DFT results

When tetragonal BaAl₂Se₄ (No. 97) (gap: HSE06, wavelength: 589, thickness: 500) is calculated with an independent-particle absorption spectrum (r2SCAN+rVV10, shifted to HSE06's gap), the νd is 19.5.
We ran an independent-particle absorption spectrum (r2SCAN, shifted to HSE06's gap) on tetragonal RbBF₄ (No. 141) (gap: HSE06, wavelength: 280, thickness: 500) and found that its νd is 145.2.
We ran an independent-particle absorption spectrum (r2SCAN+rVV10, shifted to HSE06's gap) on beta-NaFeO2-type LiGaSe₂ (gap: HSE06, wavelength: 589, thickness: 500) and found that its νd is 13.8.
We ran an independent-particle absorption spectrum (r2SCAN+rVV10, shifted to HSE06's gap) on monoclinic BaSrP₂Se₆ (No. 4) (gap: HSE06, wavelength: 589, thickness: 500) and found that its νd is 12.0.
When tetragonal TeOF₂ (No. 76) (gap: HSE06, wavelength: 589, thickness: 500) is calculated with an independent-particle absorption spectrum (r2SCAN+rVV10, shifted to HSE06's gap), the νd is 34.7.
When orthorhombic CdSnSeBr₂ (No. 63) (gap: G0W0, wavelength: 589, thickness: 500) is calculated with an independent-particle absorption spectrum (r2SCAN+rVV10, shifted to G0W0's gap), the νd is 13.7.
We ran an independent-particle absorption spectrum (r2SCAN+rVV10, shifted to HSE06's gap) on rhombohedral Ra₃Cd₂O₃S₂ (No. 160) (gap: HSE06, wavelength: 589, thickness: 500) and found that its νd is 13.6.
We ran an independent-particle absorption spectrum (r2SCAN, shifted to HSE06's gap) on SrHgO2 (C2/c) (gap: HSE06, wavelength: 589, thickness: 500) and found that its νd is 27.6.